{"compound": "non-crystalline In26.6Al7.8Si2.3Sn2.3O60.9", "method": "r2SCAN+rVV10", "remark": "a learned potential made the glass", "harmonic vibrational heat capacity per unit mass at 100 K [kJ/(kg K)]": 0.172, "harmonic vibrational heat capacity per unit mass at 150 K [kJ/(kg K)]": 0.255, "harmonic vibrational heat capacity per unit mass at 200 K [kJ/(kg K)]": 0.321, "harmonic vibrational heat capacity per unit mass at 250 K [kJ/(kg K)]": 0.371, "harmonic vibrational heat capacity per unit mass at 300 K [kJ/(kg K)]": 0.408, "harmonic vibrational heat capacity per unit mass at 400 K [kJ/(kg K)]": 0.455}
{"compound": "amorphous Al53Y24Hf23 oxide", "method": "r2SCAN+rVV10", "remark": "a learned potential made the glass; this method failed its lab check; its conductivities tend to be low", "κ_AF at 300 K [W/m-K]": 0.910, "thermal diffusivity α at 300 K [mm²/s]": 0.375}
{"compound": "amorphous Al94Si6 oxynitride with 28% N", "method": "r2SCAN+rVV10", "remark": "a learned potential made the glass", "harmonic vibrational heat capacity per unit mass at 500 K [kJ/(kg K)]": 1.01, "harmonic vibrational heat capacity per unit mass at 600 K [kJ/(kg K)]": 1.06}
{"compound": "non-crystalline GeS (atomic ratio Ge:S = 16:84)", "method": "r2SCAN+rVV10", "remark": "a learned potential made the glass", "density [g/cm³]": 2.326, "Young's modulus (Y) [GPa]": 9.755, "mean coordination number ⟨r⟩": 2.320, "average nearest-neighbor bond length [Å]": 2.158, "energy of formation [eV/atom]": -0.097}
{"compound": "non-crystalline AsSe (atomic ratio As:Se = 24:76)", "method": "r2SCAN with HSE06's shift", "remark": "a learned potential made the glass", "refractive index (1550 nm)": 2.761}
{"compound": "a-NiZrSi (atomic ratio Ni:Zr:Si = 57:35:8)", "method": "r2SCAN meta-GGA", "remark": "a learned potential made the glass; this method failed its lab check", "total thermal conductivity k (600 K) [W/m-K]": 8.82}
{"compound": "non-crystalline Sn24.2W4.8In3.2O67.7", "method": "r2SCAN+rVV10", "remark": "a learned potential made the glass", "density [g/cm³]": 6.74}
{"compound": "non-crystalline Si18.3Al9.5P6.1O66.1", "method": "r2SCAN with HSE06's shift", "remark": "a learned potential made the glass", "theoretical Tauc-plot optical bandgap [eV]": 7.130, "refractive index (633 nm)": 1.480}